Calculations on Rb2Ba2UO6 (C2/m) with r²SCAN yield a U–O nearest-neighbor distance of 2.09 Å, a Ba–O nearest-neighbor distance of 2.63 Å and a Rb–O nearest-neighbor distance of 2.87 Å. With r²SCAN+rVV10, we obtain for Cs2PtCl4 (cesium tetrachloroplatinate(II)) (P4/mmm, no. 123) an electric field gradient (EFG) Vzz at cesium nuclei of 5.19 ×10²¹ V/m², an EFG asymmetry (Cs) of 0.99, an absolute value of the nuclear quadrupole coupling constant of cesium of 0.430 MHz, a highest ν_NQR(Cs) of 0.082 MHz, an electric field gradient (EFG) Vzz at chlorine nuclei of 19.7 ×10²¹ V/m² and an EFG asymmetry (Cl) of 0.17. Calculations on ScInBr4 (C2/m, no. 12) with r²SCAN+rVV10 yield an absolute value of the nuclear quadrupole coupling constant of indium of 78.9 MHz and a highest ν_NQR(In) of 12.8 MHz. Calculations on the 193Ir Mössbauer spectrum of Ca3Ir4Ge13 (Pm-3n) with r²SCAN yield a δ(Ir) relative to metallic Ir of -0.12 mm/s.